Calculated properties

Crystal	System	Method	Remark	kB T² d ln k_des/dT for the gaseous product at 250 °C [eV]	Common logarithm of k_des in s⁻¹ for the volatile product at 250 °C
a-Ta₂O₅ with a surface OH coverage of 4.7 per nm²	reaction Ru(tmm)(CO)3 → Ru(tmm)(CO)2* + CO (Ru(tmm)(CO)3 = tricarbonyl(trimethylenemethane)ruthenium), 10 Pa gas pressure, 1.27 nm² cell	transition-state theory on rev-vdW-DF2//r²SCAN+rVV10	not checked against measurements; one patch of a glass that a learned potential made; the slab has a lower form	0.14	13.0